| compound | theory | remark | result |
|---|---|---|---|
| Pm-3m YZn(100) with a P4/mmm Ba2Nb5O9(001) overlayer | r2SCAN+rVV10 | - | work of separation 2.03 J/m²; shortest nearest-neighbour distance across the interface 2.34 Å; contact potential difference -0.441 eV |
| I41/amd TbPO4(110) with a Pnma Mg2SiO4(100) overlayer | r2SCAN+rVV10 | - | work of separation 0.822 J/m²; shortest nearest-neighbour distance across the interface 1.92 Å; interface dipole barrier -1.61 eV |
| P-421m AgYTe2(001) with a P42/nmc ZrO2(001) overlayer | r2SCAN+rVV10 | - | work of separation 0.624 J/m²; shortest nearest-neighbour distance across the interface 2.32 Å; interface dipole barrier -0.168 eV |
| Pm-3m TmAu(100) with an I4/mmm MoSi2(001) overlayer | r2SCAN+rVV10 | - | work of separation 3.76 J/m²; shortest nearest-neighbour distance across the interface 2.74 Å; contact potential difference 0.971 eV |
| P63/mmc MoTe2(0001) with a Pnnm FeAs2(001) overlayer | r2SCAN+rVV10 | - | work of separation 0.806 J/m²; shortest nearest-neighbour distance across the interface 2.54 Å; interface dipole barrier 0.337 eV |
| R32 Ni3S2(01-12) on I4/mmm Ba3In2O6(001), fit 2 | r2SCAN+rVV10 | this method failed a lab check: work of separation | work of separation 1.18 J/m² |
| Pm-3m BaZrO3(100) on F-43m CdSe(110), fit 2 | r2SCAN+rVV10 | - | work of separation 0.648 J/m²; shortest nearest-neighbour distance across the interface 2.34 Å; interface dipole barrier -1.49 eV |
| Fm-3m Li3Sb(111) on F-43m GaAs(111)B, fit 2 | r2SCAN+rVV10 | - | work of separation 1.14 J/m²; shortest nearest-neighbour distance across the interface 2.44 Å; interface dipole barrier -1.26 eV |
| P42/mnm GeO2(100) with a Fm-3m SnF3(100) overlayer, lattice match 2 | r2SCAN+rVV10 | - | work of separation 0.581 J/m²; shortest nearest-neighbour distance across the interface 1.98 Å; interface dipole barrier -0.223 eV |
| Fd-3m Ca2Ta2O7(110) on I41/amd TiO2(101) | r2SCAN+rVV10 | - | work of separation 1.08 J/m²; shortest nearest-neighbour distance across the interface 1.95 Å; interface dipole barrier -0.955 eV |
| Pm-3m BaSnO3(100) with a Fm-3m LaP(100) overlayer, lattice match 3 | r2SCAN+rVV10 | - | work of separation 1.20 J/m²; shortest nearest-neighbour distance across the interface 2.44 Å; interface dipole barrier -0.372 eV |
| I-42d CuAlSe2(101) on F-43m CdSe(110) | r2SCAN+rVV10 | - | work of separation 0.668 J/m²; shortest nearest-neighbour distance across the interface 2.36 Å; interface dipole barrier 0.303 eV |
| P63/m Nb3S4(10-10) with an Im-3m Nb(110) overlayer | r2SCAN+rVV10 | - | work of separation 3.34 J/m²; shortest nearest-neighbour distance across the interface 2.50 Å; contact potential difference -0.489 eV |
| R-3c Cr2O3(01-12) with a F-43m SiC(110) overlayer | r2SCAN+rVV10 | - | work of separation 1.67 J/m²; shortest nearest-neighbour distance across the interface 1.57 Å; interface dipole barrier 1.58 eV |
| Pm-3m NiAl(111) on Pm-3m PdCu3(110), fit 4 | r2SCAN+rVV10 | - | work of separation 4.05 J/m²; shortest nearest-neighbour distance across the interface 2.38 Å; contact potential difference -0.0827 eV |
| I-42d CuGaSe2(110) with an I-42d AgInS2(110) overlayer | r2SCAN+rVV10 | - | work of separation 1.17 J/m²; shortest nearest-neighbour distance across the interface 2.26 Å; interface dipole barrier 0.129 eV |